First-principles data

When Mg<sub>6</sub>Te<sub>5</sub>Se (C2/m) (uniaxially strained by -1.2% along [010]) is calculated with SevenNet-l3i5 (machine-learned potential), the average volume per atom is 26 Å^3/atom. We ran r2SCAN on NiSi (Pmmn) and found that its distance from Si to its farthest first-shell neighbor is 2.373 angstrom. When Li3LuAs2 (P-3m1) is calculated with SevenNet-l3i5 (machine-learned potential), the elastic stiffness c44 is 39.02 GPa, the Poisson's ratio ν<sub>H</sub> in the Hill approximation is 0.234, the v<sub>L</sub> (polycrystal) is 4.377 km s⁻¹, the isotropic aggregate V<sub>S</sub> is 2.580 km s⁻¹ and the elastic Debye temperature θ<sub>D</sub> is 330.5 K. We ran MACE-MPA-0 (machine-learned potential) on LuV<sub>2</sub> (P6/mmm) (remark: doubtful: it relaxed to a cell whose proportions differ from the given one's by over 8%) and found that its formation enthalpy is 0.4 eV atom⁻¹. We ran rVV10 on C<sub>10</sub>H<sub>8</sub>BrN<sub>3</sub>O<sub>2</sub> (P2<sub>1</sub>/m) (under biaxial strain of +2% in the (001) plane) (remark: doubtful: the k-points may have missed a band edge, or a crossing of bands) and found that its hole conductivity effective mass (directional harmonic mean) is 5.150 m₀. When Pb<sub>3</sub>SiSe (Imma) (at the lattice parameters of Ba<sub>3</sub>SiSe) is calculated with vdW-DF-C09, the density of states within about 0.2 eV of the Fermi energy is 0.602 states/eV per atom. When Rh<sub>2</sub>Ni (C2/m) is calculated with PBEsol+DMFT, the largest paramagnetic-state d-shell local moment at long times is 0.274 Bohr magnetons, the instantaneous d-shell moment (maximum over sites) is 1.302 Bohr magnetons and the quasiparticle mass renormalization is 1.549. We ran r²SCAN+D3(BJ) on ordered SiS<sub>0.5</sub>Se<sub>1.5</sub> (Cm) and found that its average volume per atom is 27 Å^3/atom. We ran r²SCAN+D3(BJ) on AsSb (P63mc) and found that its calculated density is 5.221 g/cm^3, its mean nearest-neighbor separation is 2.660 angstrom, its lattice constant a is 4.875 angstrom, its cell parameter along the c axis is 6.079 angstrom and its smallest separation between any antimony atom and another atom is 2.660 angstrom. In experiments on AsSb (allemontite, R-3m), the density is 6 g/cm³. We ran HSE06 on Ta2As2P (Cm) and found that its density of states within about 0.2 eV of the Fermi energy is 0.425 states/eV per atom. We ran PBEsol on Ni2VPO7 (Cm) (spins up-up-down) and found that its mean nearest-neighbor separation is 1.683 angstrom. When AlPbSb (P-3m1) is calculated with r2SCAN, the calculated density is 5.817 g/cm^3, the mean nearest-neighbor separation is 2.751 angstrom, the lattice constant a is 4.529 angstrom, the cell parameter along the c axis is 11.44 angstrom and the ⟨d<sub>NN</sub>⟩ (Pb site, 4-fold coordination) is 2.914 angstrom.